Calculated properties

Within ωB97M(2)//PBE0-D3(BJ), the gas-phase reaction SiMeCl3 + HF → SiMeFCl2 + HCl is found to have a reaction enthalpy change, ΔH_rxn (298 K) of -50.0 kJ/mol. Within r2SCAN+rVV10, 2,2,6,6-tetramethyl-3,5-heptanedione (enol) adsorbed on Ru(0001), with a quarter layer of O in hcp hollows (2×2) (undissociated, 0.57 molecules/nm²) (remark: not checked against measurements) is found to have an electronic adsorption energy ΔE_ads, exothermic negative of -1.38 eV. Within a collision-limit estimate on CCSD(T)//PBE0-D3(BJ), the gas-phase reaction PH2(tBu) → PH(tBu) + H (remark: not checked against measurements) is found to have an upper limit of log10 k∞ (k∞ in s⁻¹) at 200 °C of -20.7, an upper limit of log10 k∞ (k∞ in s⁻¹) at 300 °C of -14.1 and an upper limit of log10 k∞ (k∞ in s⁻¹) at 400 °C of -9.5. Within RPBE//rev-vdW-DF2, the elementary step CH2CHCH* → CHCHCH* + H* at the Ni/Si-terminated (111) surface of NiSi is found to have a forward barrier Ea,fwd, referenced to the adsorbed reactant of 0.90 eV. Within detailed balance with unit sticking on r2SCAN+rVV10//rev-vdW-DF2, TaCp(CO)4 adsorbed on Al-terminated Al3Ta(110) (remark: the same calculation in rev-vdW-DF2 missed its lab check on binding energies) is found to have a log10(kd/s⁻¹) for desorption at 200 °C of 8.9, a log10(kd/s⁻¹) for desorption at 300 °C of 10.6 and a log10(kd/s⁻¹) for desorption at 400 °C of 11.7. Within r²SCAN, La_{Al} in aluminum nitride (electrically neutral) is found to have an on-site spring constant k_min of lanthanum in the most compliant direction of 20.1 eV/Å², an on-site force constant of La along the intermediate principal axis of 20.1 eV/Å² and a La self-force constant along the stiffest principal axis of 20.2 eV/Å². the Ruddlesden-Popper form of Sr3Sn2O7 (orthorhombic Cmc2_1, stress-free, axes of the undistorted Ruddlesden-Popper cell, a ≤ b) was studied in r2SCAN+rVV10, where its a-axis length equals 4.047 Å, its b-axis length equals 4.047 Å, its lattice constant c equals 20.658 Å and its volume per f.u. equals 169.18 Å³. An O vacancy (charge +1; the missing O was bonded to 2 In, 1 Ga and 1 Zn; nearest metals In at 1.9 Å, Zn at 2.2 Å, Ga at 2.3 Å, In at 2.8 Å and Zn at 3.7 Å) in amorphous 2:1:3 indium-gallium-zinc oxide was studied in HSE06 on r2SCAN geometries (remark: not checked against measurements; a learned potential made the glass; this form is never the stable one in HSE06), where its overall ESR hyperfine broadening from In, Ga and H nuclei (standard deviation σ) equals 291.0 mT, its rms width of the whole ESR spectrum from In, Ga and H hyperfine coupling with the dominant nucleus omitted equals 16.9 mT and its spin participation ratio (as a fraction of a cell of about 160 atoms) equals 0.047. The Si_{N}–V_{N} pair in β-silicon nitride (P63/m, hexagonal) (N sites: CN = 3 to Si, d_avg = 1.74 Å, and CN = 3 to Si, d_avg = 1.74 Å, M = 0 μB (q = 0), 1 μB (q = -1), metastable at q = 0) was studied in DD-r2SCAN (remark: one charge is never the lowest (negative U); such barriers missed their lab check, and real ones can be far lower), where its ΔEb for h⁺ capture (Marcus), initial charge state -1 equals 2.25 eV. Cu dissolved interstitially in a-SiCN:H with 39% H (q = 0, average of the lowest-energy sites of the cells) was studied in r²SCAN (remark: this method missed its lab check; the glass is a bond-switching model), where its shortest interatomic distance from Cu equals 1.78 Å. An O atom (bonded to 1 In and 3 Ga; 3.28 Å from the defect) at interstitial H (charge -1; as H on metal; nearest metals In at 1.8 Å, In at 2.0 Å, In at 3.0 Å, Ga at 3.0 Å and Zn at 3.2 Å) in amorphous 2:1:2 indium-gallium-zinc oxide was studied in r²SCAN (remark: not checked against measurements; a learned potential made the glass; usually not the lowest form at this charge; without the cell's charged background, about 0.2 eV higher per unit of positive charge; with the core hole its sign may differ), where its initial-state contribution to the O 1s binding energy shift from the average over O atoms in the defect-free film equals 0.33 eV and its O 1s binding energy shift without final-state effects, relative to the same atom in the absence of the defect equals -0.06 eV. Within RPBE ΔSCF on r2SCAN+rVV10 geometries, a Mo atom (in F5Mo; bonded to 5 F, and to 2 W of the surface) of the adsorbed product of the step MoF6 → MoF5* + F* on bare W(110) (coverage 0.88 per nm²) (remark: not checked against measurements; the product may have lower forms; about the mean of a spin-split line; less sure for a transition metal in a compound) is found to have a Mo 3d5/2 binding energy shift relative to Mo bonded to 6 F in gas-phase MoF6, with the work function of the adsorbate-free surface added of -9.48 eV. Within PBEsol, randomly placed Al atoms on Ta sites in TaC (Fm-3m) (2.9 per 100 lattice sites, or 6% of the Ta sites) is found to have a Fermi-level DOS per atom of 0.28 states/(eV atom). Within r2SCAN with half a core hole, an O atom (neighbours Ga at 1.81 Å (which has 4 O), Zn at 1.93 Å (4 O), Zn at 2.00 Å (4 O)) in InGaZnO4 with an amorphous structure (undefected host, quenched structure no. 7, broadening width 1 eV, energies corrected to reproduce the experimental peak in ZnO) (remark: such values missed their lab check; a learned potential made the glass) is found to have an O K-edge absorption onset at a cross section of 0.25 Mb of 532.33 eV, a centroid energy of the O K-edge absorption spectrum between 528 and 548 eV of 538.93 eV, a position of the 1st of 2 absorption peaks at the O K edge of 536.0 eV and a photon energy of O K-edge absorption peak 2 of 2 of 544.9 eV. The etch reaction 1/2 Y2O3(s) + 3 HCl(g) + CO(g) → YCl3(CO)(g) + 1.5 H2O(g) of bulk Y2O3 (Ia-3) was studied in HSE06-D3(BJ)//r2SCAN+rVV10 (remark: only r2SCAN+rVV10 has a lab check's verdict), where its ΔE_rxn per atom removed (overall reaction) equals 0.61 eV. Within PBEsol, the asymmetric 87° grain boundary (1 -1 4)/(-1 1 -1) in L10 TiAl (remark: not checked against measurements; sensitive to the k-points) is found to have a grain-boundary energy γGB of 1.28 J/m^2. a two-atom system of uncharged Rb and Cs in free space (energy: CM frame, scattering: classical, potential: repulsive part, state: lowest found) was studied in scalar-relativistic ωB97M-V (remark: not checked against measurements), where its diffusion cross section at 100 eV equals 6.25 Å², its diffusion cross section at 300 eV equals 3.65 Å², its diffusion cross section at 1000 eV equals 1.90 Å² and its diffusion cross section at 3000 eV equals 0.996 Å². C in place of one N atom in the top plane of the N-terminated ε-TaN(10-11) surface was studied in BEEF-vdW on rescaled rev-vdW-DF2 geometries (remark: the same calculation in rev-vdW-DF2 missed its lab check on pure metals), where its substitution energy (C taken from gaseous CH4 minus 2 H2, N returned to gaseous NH3 minus 3/2 H2) equals 2.65 eV. Within RPBE on rescaled rev-vdW-DF2 geometries, a single Ge-for-Al substitution 4.4 Å under the mixed Al–Ir termination of IrAl(110) (remark: the same calculation in rev-vdW-DF2 missed its lab check on pure metals) is found to have a Ge_Al defect formation energy with chemical potentials from solid Ge and solid Al of 2.10 eV. Within r2SCAN-D4//ωB97X-D3(BJ), gaseous GaCl3(C2H4) (name: trichloro(ethylene)gallium) (remark: not checked against measurements) is found to have a vertical ionization potential of 10.42 eV, an adiabatic electron affinity Eea of 2.26 eV and an anion VDE of 3.43 eV. Within harmonic transition-state theory on RPBE//rev-vdW-DF2, the reaction BHI2* → BHI* + I* on Mo(321) (remark: no saddle, as the path falls straight to the products; further bonds break past the saddle) is found to have a 200 °C forward rate constant, log10(k/s⁻¹) of 11.6, a 300 °C forward rate constant, log10(k/s⁻¹) of 11.8, a 400 °C forward rate constant, log10(k/s⁻¹) of 11.9, a log10 kb (s⁻¹ per site, unit coverages) at 300 °C of -12.6 and a log10 of the probability of reaction per surface impingement from the gas at 300 °C of -0.9. Si–N scission by OH⁻(aq) at SiF2-NH in cyclo-SiF2NH(SiH2NH)2 (Si3N4 cluster model) (3 added explicit waters, c(etchant) = 1 mol/L, along the associative path) was studied in PBE0-D3(BJ)/SMD//B3LYP-D4 (remark: this method missed its lab check; ωB97M-V's Si-N barriers are far below those from measured etch rates), where its maximum Gibbs energy rise from the reactants or any minimum to a later transition state at 25 °C equals 59.0 kJ/mol and its decadic logarithm of the Eyring–Polanyi rate per bond in s⁻¹ at 25 °C with etchant at 1 mol dm⁻³ equals 2.5. Within CCSD(T)//ωB97X-D3(BJ), the gas-phase dissociative electron attachment e⁻ + FeF2 → FeF⁻ + F (remark: not checked against measurements) is found to have a thermodynamic threshold energy at 0 K of 4.36 eV. Within HSE06, the B_{Ga}–V_{As} pair in gallium arsenide (most stable configuration of each charge state) is found to have a defect level E(+3/+1) − Ev, hydrostatic strain with ΔV/V₀ = -1.5% of 0.057 eV, a defect level E(+3/+1) − Ev, hydrostatic strain with ΔV/V₀ = +1.5% of 0.269 eV, a charge transition level ε(+3/+1) relative to the VBM at +2% biaxial strain in the (001) plane, most favorable defect orientation of 0.162 eV, an ε(+3/+1) − E_VBM for the lowest-energy orientation under [110] uniaxial stress at -1% strain of 0.023 eV and an ε(+3/+1) − E_VBM for the lowest-energy orientation under [110] uniaxial stress at +1% strain of 0.155 eV. HfCl4 adsorbed on TiN(111), with a full layer of F in the places of the next N (coverage 1.08 per nm², reacted: split into HfFCl3 (with F from the surface, unbound) and Cl (on Ti), 1 Hf-Cl bond opened) was studied in r2SCAN+rVV10 (remark: not checked against measurements; an idealized termination; other products may be lower), where its reactive adsorption energy E_ads vs. gas-phase adsorbate (more negative = stronger binding) equals -0.75 eV. The N_{O}–V_{Zn} pair in zinc oxide (charge -2, spin 1/2, about Cs symmetry, nucleus: O with 3 Zn at 1.88 to 1.89 Å, 3.6 Å from the atom with the most spin, mean of 2 alike) was studied in HSE06, where its a_iso(¹⁷O) equals -1.44 MHz, its ¹⁷O anisotropic HFCC A_aniso (A∥ = A_iso + 2A_aniso) equals -0.80 MHz, its ¹⁷O CQ equals 4.34 MHz, its η equals 0.00, its integrated spin magnetization in the atom's Voronoi volume equals 0.004 electrons and its p contribution to the site's PAW-sphere spin magnetisation equals 0.003 electrons. Within rev-vdW-DF2, Cl adatom on freestanding monolayer 1T-ZrSe2 (remark: such values missed their lab check) is found to have an ε(-1/+1) − Ev of -0.05 eV, an Ec − ε(-1/+1) of 0.50 eV and an absolute (+1/-1) transition level (vacuum level = 0) of -5.81 eV. Vacancy-mediated migration of Al in osmium (P63/mmc, hexagonal) (on the Os sublattice, in a pair with one Os vacancy) was studied in r²SCAN (remark: this method missed its lab check on differences between solutes), where its Q with thermal equilibrium vacancies equals 5.94 eV and its diffusion activation energy at constant vacancy concentration equals 2.67 eV. Within LDA on r2SCAN+rVV10 geometries, a free-standing (111) film of 5 cation layers cut from monoclinic (P21/c) Hf0.5Zr0.5O2 (Hf and Zr in alternate planes, with 1 HF taken up on each face per 49 Å² cell) (remark: not checked against measurements; sensitive to the arrangement of H) is found to have a magnitude of the vacuum-level offset between the two faces of 0.02 eV. the product complex of the gas-phase ligand exchange MoOF4 + BH3 → MoH(O)F3 + BH2F (singlet) was studied in ωB97M-V//ωB97X-D3(BJ) (remark: not checked against measurements), where its enthalpy at 298 K with respect to the infinitely separated reactants equals -51.4 kJ/mol. Within B2GP-PLYP-D3(BJ)//ωB97X-D3(BJ), the gas-phase dissociative ionization e⁻ + SiMe2(iPr) → SiMe2 + iPr⁺ + 2 e⁻ (remark: not checked against measurements) is found to have a thermodynamic threshold energy at 0 K of 9.71 eV. polar Pca2₁ ZrO2 containing Sr on 3.12% of cation sites together with compensating O-site vacancies on 1.56% of O sites (lattice-matched to the polar phase's (111) plane under 0% biaxial strain, own minimum-energy orientation, cation disorder from a single Zr31SrO63 SQS) was studied in PBEsol (remark: not checked against measurements), where its theoretical VBM–CBM gap (counting any defect levels) equals 3.51 eV.